Simulation summary

Calculations on Si-Ti co-doped Pbcn HfO2 (3.12 cat.% Si, 3.12 cat.% Ti) (stress-free, one quasi-random Hf30SiTiO64 cell) with r²SCAN+rVV10 yield an effective coordination number of Si of 5.8, a mean bond length of Si of 1.833 Å, an effective coordination number of Hf of 5.8, a mean bond length of Hf of 2.079 Å, an effective coordination number of Ti of 5.7 and a mean bond length of Ti of 1.966 Å.

Calculations on wurtzite-structure Al0.67Sc0.33N containing 2.08 at.% magnesium and 2.08 at.% silicon relative to total cations (stress-free, one quasi-random Al30Sc16SiMgN48 cell) with r²SCAN+rVV10 yield an effective coordination number of Si of 4.0, a mean bond length of Si of 1.792 Å, an effective coordination number of N of 3.8 and a mean bond length of N of 1.943 Å.

With r²SCAN+rVV10, we obtain for (Si, Ce) co-doped monoclinic Hf0.5Zr0.5O2 (P21/c) with 3.12% Si and 3.12% Ce on the cation sites (stress-free, one quasi-random Hf15Zr15SiCeO64 cell) an effective coordination number of Si of 4.0, a mean bond length of Si of 1.673 Å, an effective coordination number of Hf of 6.7, a mean bond length of Hf of 2.127 Å, an effective coordination number of Zr of 6.6 and a mean bond length of Zr of 2.134 Å.